DFT results

compound  symmetry  system  functional  remark  eigenvalue of the ¹³⁹La hyperfine interaction tensor with the smallest absolute value [MHz]  middle eigenvalue of the ¹³⁹La hyperfine interaction tensor (ordered by absolute value) [MHz]  ¹³⁹La A-tensor principal component (largest in magnitude) [MHz]
hexagonal La2O3  P-3m1  Zr on La's site next to interstitial O, charge 0, spin 1/2, about Cs symmetry, nucleus: La with 7 O at 2.28 to 2.78 Å, 5.51 Å from the atom with the most spin  DFT-HSE06  this charge is never the stable one; the isotropic part lacks core polarization  3.42  3.42  5.16
polar orthorhombic hafnium oxide  Pca21, #29  La substitutional on Hf adjacent to a La substitutional on Hf, charge -1, spin 1/2, about C1 symmetry, nucleus: La with 8 O at 2.21 to 3.02 Å, part of the defect, 4.72 Å from the atom with the most spin  DFT-HSE06  this charge is never the stable one; the defect's images may have set the spin's place; the electron may be partly the host's own; the isotropic part lacks core polarization  12.0  12.2  60.1
alpha-alumina  -  La substitutional on Al adjacent to a La substitutional on Al, charge -1, spin 1/2, about C1 symmetry, nucleus: La with 10 O at 2.18 to 3.04 Å, part of the defect and with the most spin  DFT-HSE06  hardly checked against measurements for such a metal; the orbital term is left out, and may be large; the isotropic part lacks core polarization  128  138  157